With r²SCAN+rVV10, we obtain for the reaction [C6H5N]H* + MoO2(acac)2 → [C6H5N]MoO2(acac)* + Hacac (MoO2(acac)2 = bis(acetylacetonato)dioxomolybdenum) at a full inhibitor layer of aniline (bound by aniline → C6H6N* + ½ H2; 4.5 per nm²), less one molecule per cell, on pristine (100) surface of TiN (A = 1.78 nm² per cell) (remark: not checked against measurements) a reaction energy (from the separated reactants to the adsorbed products) of -0.95 eV and a reaction energy (from the separated reactants to the separated products) of -0.95 eV.